Simulation summary

rhombohedral SrY3Te4 in R-3m
functional: r²SCAN
width of the clear window above the lowest plasmon: 0.00 eV
width of the hyperbolic range of photon energy: 0.14 eV
chroma C*: 23
lightness L*: 40
redness a*: 22
yellowness b*: -4

rhombohedral KSc2ZrO2N2 in R-3m
functional: r2SCAN+rVV10
width of the clear window above the lowest plasmon: 0.05 eV
width of the hyperbolic range of photon energy: 1.19 eV
chroma C*: 36
lightness L*: 63
redness a*: -1
yellowness b*: 36

tetragonal SrLaC4 in I4_1/amd
functional: r²SCAN
width of the clear window above the lowest plasmon: 0.64 eV
width of the hyperbolic range of photon energy: 0.17 eV
chroma C*: 40
lightness L*: 42
redness a*: 37
yellowness b*: 14

hexagonal ZnSc3N2 in P6_3/mmc
functional: r²SCAN
width of the clear window above the lowest plasmon: 0.00 eV
width of the hyperbolic range of photon energy: 0.00 eV
chroma C*: 15
lightness L*: 63
redness a*: 15
yellowness b*: 2

Cu5S2Cl3 in Cm
functional: r²SCAN
width of the clear window above the lowest plasmon: 0.24 eV
width of the hyperbolic range of photon energy: 0.20 eV
chroma C*: 5
lightness L*: 31
redness a*: 5
yellowness b*: 2

orthorhombic Hg2TeF5 in Fmm2
functional: r²SCAN
width of the clear window above the lowest plasmon: 1.87 eV
width of the hyperbolic range of photon energy: 2.85 eV
chroma C*: 2
lightness L*: 68
redness a*: 0.00
yellowness b*: 2

tetragonal LiCaO in P4_2/mmc
functional: r²SCAN
width of the clear window above the lowest plasmon: 0.38 eV
width of the hyperbolic range of photon energy: 0.26 eV
chroma C*: 19
lightness L*: 48
redness a*: 5
yellowness b*: 18

hexagonal hafnium mononitride (HfN) in P6_3/mmc
functional: r²SCAN
width of the clear window above the lowest plasmon: 0.00 eV
width of the hyperbolic range of photon energy: 0.00 eV
chroma C*: 7
lightness L*: 90
redness a*: -1
yellowness b*: 7